Crystal, Space group, System, Theory, Remark, Result
[MoOF5(OH)]²⁻(aq) + HF(aq) ⇌ [MoOF6]²⁻(aq) + H2O, -, -, ωB97M-V/SMD//B3LYP-D4 with no outer waters, "not checked against measurements, and ωB97M-V/SMD's mean absolute error on binding constants is 8.1 log units", log10 of the equilibrium constant at 25 °C 6.5; standard Gibbs energy of reaction at 25 °C -37.2 kJ/mol
nitrogen substituting for oxygen in amorphous indium gallium zinc oxide (In:Ga:Zn = 1:2:1), -, -, DD-PBE0, "a learned potential made the glass; not checked against measurements, and a related check on crystals missed; the sites that gave a value needn't be typical", "standard deviation over sites of the reaction energy of filling the O vacancy (from ½N2, charge 0 when empty and -1 when filled, Fermi level at the conduction band minimum) 0.36 eV; standard deviation over sites of the reaction energy of filling the O vacancy (from ½N2, charge +2 when empty and -1 when filled, Fermi level at the conduction band minimum) 0.59 eV"
AlHf, Cmcm, off-center C on Al's site, RPBE, not checked against measurements, "formation energy relative to that of C's most stable site (extreme Hf-rich limit, where a native defect costs no energy) 1.56 eV; formation energy relative to that of C's most stable site (extreme Al-rich limit, where a native defect costs no energy) 2.74 eV; formation energy relative to that of C's most stable site (chemical potentials midway between their two extremes) 2.15 eV"
Rh, Fm-3m, "Sn on Rh's site at the 1/2⟨110⟩ edge dislocation, b = 1/2⟨110⟩, ξ ∥ ⟨112⟩, (111) glide plane, defect repeated periodically every 9.3 Å along the line", r2SCAN on PBEsol geometries, this method missed its lab check in other metals, binding energy to the dislocation (positive if they attract) 0.63 eV
"12.5% Ce-substituted polar orthorhombic HfO2 (space group Pca21), clustered dopant configuration", -, "Hf28Ce4O64 periodic cell, no epitaxial constraint, relaxed lattice", DFT (PBEsol), -, mean static permittivity (at fixed strain) 25.2; static permittivity along the long axis a (at fixed strain) 22.2; static permittivity along b (at fixed strain) 27.2; static permittivity along the polar axis c (at fixed strain) 26.1
rutile SnO2, P42/mnm, "Zn on Sn's site, charge -2, no free-carrier scattering, 1e20 defects/cm³, averaged over directions", HSE06 (partly with r2SCAN force constants) + T-matrix and Boltzmann transport, the same calculation in r2SCAN missed its lab check on dopants that give free carriers; the defect's scattering is probably a little low; the change in the bonds probably reaches beyond the atoms calculated, reduction of the lattice thermal conductivity at 300 K 16 %; added thermal resistivity at 300 K 4.1 m K/kW
AlLu2Ni2, Immm, "r²SCAN geometry, a < b < c setting", LAK, -, "product ρλ of resistivity and mean free path (constant mean free path, along a) 9.10 ×10⁻¹⁶ Ω m²; product ρλ of resistivity and mean free path (constant mean free path, along b) 29.5 ×10⁻¹⁶ Ω m²; product ρλ of resistivity and mean free path (constant mean free path, along c) 13.1 ×10⁻¹⁶ Ω m²; product ρλ of resistivity and mean free path (constant mean free path, from the conductivity's mean over directions) 13.6 ×10⁻¹⁶ Ω m²"
LiAg2Al, Fm-3m, -, HSE06 hybrid DFT, not checked against measurements, ballistic conductance per area (across the (001) plane) 0.859 ×10¹⁵ S/m²; ballistic conductance per area (across the (110) plane) 0.845 ×10¹⁵ S/m²; ballistic conductance per area (across the (111) plane) 0.875 ×10¹⁵ S/m²; ballistic conductance per area (mean over all planes) 0.859 ×10¹⁵ S/m²
GaN, -, "F_i defect, charge 0, spin 1/2, about Cs symmetry, nucleus: Ga with 4 N at 1.95 Å, 1.95 Å from the atom with the most spin, mean of 2 alike", DD-PBE0 on HSE06 geometries, this charge is never the stable one; the isotropic part lacks core polarization, isotropic ⁶⁹Ga hyperfine coupling a -66.4 MHz; axial ⁶⁹Ga hyperfine coupling b (A∥ = a + 2b) -1.52 MHz
isolated slab with 6 metal-atom layers built from bulk ferroelectric Pca21 HfO2 in the (100) orientation, -, "polar axis [001], HF-covered surfaces (2 HF/25 Å² each)", one-shot HSE06 on r2SCAN+rVV10 orbitals and geometries, not checked against measurements; sensitive to the arrangement of H; the k-mesh can miss a band edge, "electron affinity (from the bulk band edge, mean of both faces) 2.10 eV"
nitrogen incorporated in place of oxygen in a low-density amorphous InGaZnO4 network (mass density 4.75 g/cm³), -, O site originally coordinated by Ga (1.84 Å) and two In (2.04 and 2.11 Å), HSE06 hybrid DFT, "a learned potential made the glass; not checked against measurements, and a related check on crystals missed; a single hole may be bound too weakly; one site in one model", effective correlation energy U 0.88 eV
gaseous Co(NHSi(NH2)3)Cp, -, -, r2SCAN-D4//ωB97X-D3(BJ), a ground state's spin is unsure, energy of the doublet relative to the quartet -27.9 kJ/mol
an isolated pair of neutral Kr and Rh atoms, -, "lowest electronic state found, relative to the separate atoms", scalar-relativistic LDA, not checked against measurements, interaction energy (0.3 Å apart) 9853.8 eV; interaction energy (0.35 Å apart) 6623.5 eV; interaction energy (0.4 Å apart) 4688.9 eV; interaction energy (0.45 Å apart) 3331.7 eV; interaction energy (0.5 Å apart) 2375.4 eV; interaction energy (0.6 Å apart) 1307.4 eV
diamond cubic Si, Fd-3m, "Sb on Si's site next to a vacancy of Si, charge -2, spin 1/2, about D3d symmetry, nucleus: Si with 4 Si at 2.35 to 2.36 Å, 3.92 Å from the atom with the most spin, mean of 12 alike", HSE06 hybrid DFT, probably depends on the cell's size; sensitive to the k-mesh, net spin on the atom (in its Voronoi cell) 0.005 electrons; net s spin on the atom (in its PAW sphere) 0.001 electrons; net p spin on the atom (in its PAW sphere) 0.001 electrons
clean (110) facet of Mo, -, "reaction OctSH → C8H17S* + H* (by C-H scission; OctSH = 1-octanethiol), 1.54 nm² supercell, gas pressure 10 Pa", transition-state theory on rev-vdW-DF2//r2SCAN+rVV10, this method missed its lab check on sticking probabilities; assumes that the H is carried off; with estimated vibrations, "log10 of the net rate per site in s⁻¹, ignoring competing reactions (150 °C) 4.1; log10 of the net rate per site in s⁻¹, ignoring competing reactions (250 °C) 4.3; log10 of the net rate per site in s⁻¹, ignoring competing reactions (350 °C) 4.2; log10 of the net rate per site in s⁻¹, ignoring competing reactions (450 °C) 4.2"
amorphous In-Ga-Zn oxide (In:Ga:Zn = 5:1:3), -, "H atom (of a hydroxyl; nearest O at 1.002 and 1.69 Å; its O has In at 2.09 Å (which has 6 O), In at 2.15 Å (6 O)) at interstitial H (charge +1; as a hydroxyl; nearest metals In at 2.5 Å, In at 2.5 Å, In at 3.0 Å, In at 3.0 Å and In at 3.0 Å)", LAK on r2SCAN geometries, "such values missed their lab check, which had only other elements; a learned potential made the glass", quadrupole coupling C_Q of ²H 0.188 MHz; field-gradient asymmetry η 0.13